Simulation summary

Hg3O4W (space group C2/c) by r2SCAN+U -> computed E_gap 1.44 eV
Cd2GaGe2In3N8 (space group P1) by r²SCAN -> computed E_gap 0.90 eV
La2(SeO3)2(SeO4) (space group C2/c) by HSE -> computed E_gap 5.24 eV
SnSb2 (space group P-3m1) by GGA-PBEsol -> computed E_gap 0.00 eV
AsCuTe2 (space group Pnma) by HSE06+D3 -> computed E_gap 0.87 eV
Al3BS6 (space group Pc) by HSE -> computed E_gap 3.59 eV
AgAsInP3Si2 (space group P1) by HSE -> computed E_gap 1.59 eV
AlBeF5 (space group C2/c) by DD-RSH-CAM -> computed E_gap 15.76 eV